{"compound": "wurtzite GaN", "system": "(Mn_{Ga} + V_{N}) complex, charge -1, spin 2, about C1 symmetry, nucleus: Ga with 3 N at 1.95 to 1.98 Å, 2.83 Å from the atom with the most spin", "method": "PBEsol on HSE06 geometries", "remark": "may be spin-contaminated; the isotropic part lacks core polarization", "isotropic hf interaction constant a of ⁶⁹Ga [MHz]": -26.0, "Ga-69 dipolar hyperfine constant A_dip (A∥ = A_iso + 2A_dip) [MHz]": -2.03}
{"compound": "monoclinic Ga₂O₃", "system": "Mn_{Ga}, charge -1, spin 5/2, on the Ga site with 6 O at a mean 2.00 Å, about Cs symmetry, nucleus: Ga with 4 O at 1.84 Å, 3.49 Å from the atom with the most spin, mean of 2 alike", "method": "DD-PBE0 on HSE06 geometries", "remark": "the isotropic part lacks core polarization", "isotropic hf interaction constant a of ⁶⁹Ga [MHz]": 3.29, "Ga-69 dipolar hyperfine constant A_dip (A∥ = A_iso + 2A_dip) [MHz]": 0.39}